crystal  symmetry  functional  compression modulus [GPa]
Sr2YPd4Sb3  P-4m2  r²SCAN  78
Pd₂AuZn  I4/mmm  r²SCAN  162
NiInSn3  C2/m  r²SCAN  68
DyRh2B2C  I4/mmm  r²SCAN  216
Pd₅PtCu₆  Cmmm  r²SCAN  180
VMoN₂  P6₃/mmc  r²SCAN  297
Ti₂RhGa  P4/mmm  r²SCAN  154
AgGaGeS4  I-4  r²SCAN  40